Simulation summary

HSE06 predicts that triclinic Ag$_{3}$Cu$_{3}$P$_{2}$S$_{8}$ [P1, triclinic] has a net magnetic moment of 0.00 μB per atom.
r2SCAN+D4 predicts that BiGeSe2I [C2/m] has a density of 6.17 g/cm³ and an energy above competing phases of 67 meV/atom.
G0W0 with the Bethe-Salpeter equation (from r2SCAN) predicts that brookite (TiO$_{2}$) has a calculated optical gap by G0W0 and the Bethe-Salpeter equation of 3.63 eV, an energy of the lowest direct exciton by G0W0 and the Bethe-Salpeter equation of 3.63 eV and a calculated binding energy of the exciton that the optical gap counts of 0.29 eV. Experimentally, it has a band gap of 3.3 eV (brookite).
r²SCAN predicts that orthorhombic Ca$_{3}$Mo$_{2}$O$_{7}$ [Cmc2$_{1}$, orthorhombic] has a formation energy of -2.70 eV per atom.
HSE06 gives monoclinic Mg$_{10}$Ni$_{3}$O$_{16}$ [Cm, monoclinic] a calculated least direct gap of 2.06 eV, a density of 3.93 g/cm³ and an energy above competing phases of 106 meV/atom.
HSE06 with spin-orbit coupling where it matters, over all directions gives orthorhombic GaPO$_{4}$ [Pna2$_{1}$, orthorhombic] a mean electron effective mass of 0.58 electron masses.
PBEsol gives orthorhombic ScTc$_{4}$Ge$_{2}$ [Pnnm, orthorhombic] a volume of 15.5 Å³ per atom.
r²SCAN gives Cs20As4PoS15F8 [Cm] a density of 3.57 g/cm³, an energy above competing phases of 68 meV/atom and a cohesive energy of 3.23 eV/atom.